Simulation summary

Ca₃S₈SnSr₃ (space group #166), -1.5% strain applied along the [112̄0] axis by PET-OMAD-S (machine-learned potential) → ΔE vs. the undeformed cell 1.212 meV/atom, tension-positive uniaxial stress -1.029 GPa
GeSiTi₂Zr₂ (space group #99), biaxially strained by +2% in the (001) plane, cell otherwise fixed by PET-OMat-S (machine-learned potential) → ΔE vs. the undeformed cell 12.36 meV/atom, mean biaxial stress (tension positive) 5.303 GPa
GeO₄Zr (space group #65), (001) in-plane biaxial strain of -3% by MACE-MPA-0 (machine-learned potential) → ΔE vs. the undeformed cell 20.65 meV/atom, mean biaxial stress (tension positive) -9.837 GPa
Cd₄Hg₂S₃Se₂Te (space group #8), (001) in-plane biaxial strain of -3.6% by SG4 → ΔE vs. the undeformed cell 18.88 meV/atom, mean biaxial stress (tension positive) -2.943 GPa
AlAsGa₂P₂ (space group #44), biaxially strained by +3% in the (010) plane, cell otherwise fixed by PET-OMAD-S (machine-learned potential) → ΔE vs. the undeformed cell 20.18 meV/atom, mean biaxial stress (tension positive) 4.814 GPa
HNTi (space group #216), +4.5% shear, axes [001] and [110] by DFT (PBEsol) → ΔE vs. the undeformed cell 0.206 meV/atom, shear stress component 1.688 GPa
Zr2N2S (space group P-3m1), -2.4% uniaxial strain along [0001], other dimensions held by DFT (PBEsol) → ΔE vs. the undeformed cell 7.001 meV/atom, tension-positive uniaxial stress -6.585 GPa
BaLa₂Se₃ (space group #164), +2.4% shear, axes [112̄0] and [0001] by PET-MAD-S 1.6 (machine-learned potential) → ΔE vs. the undeformed cell 2.563 meV/atom, shear stress component 1.093 GPa
Si7Ge9 (space group P3m1), +2.4% uniaxial strain along [0001] by PET-OMat-S (machine-learned potential) → ΔE vs. the undeformed cell 5.914 meV/atom, tension-positive uniaxial stress 3.537 GPa
Cu₂O₂Sr (space group #141), +2% strain applied along the [001] axis by DFT (PBEsol) → ΔE vs. the undeformed cell 2.384 meV/atom, tension-positive uniaxial stress 2.645 GPa
CoCuIn₃ (space group #156), biaxially strained by +3% in the (112̄0) plane, cell otherwise fixed by SevenNet-0 (machine-learned potential) → ΔE vs. the undeformed cell 18.03 meV/atom, mean biaxial stress (tension positive) 4.601 GPa
Ga₂PSb (space group #160), (0001) in-plane biaxial strain of -1.2% by DFT (LDA) → ΔE vs. the undeformed cell 3.241 meV/atom, mean biaxial stress (tension positive) -1.857 GPa